Simulation summary

[r2SCAN+SOC] IrBiTe in P213, (001) surface, 13.0 Å film: theoretical energy band gap = 0.19 eV
[HSE06] Co2NiCu3(11-20) in P3m1, 4.9 Å thick (remark: doubtful: it includes the strain energy of another functional's geometry): specific surface energy = 1.59 J/m^2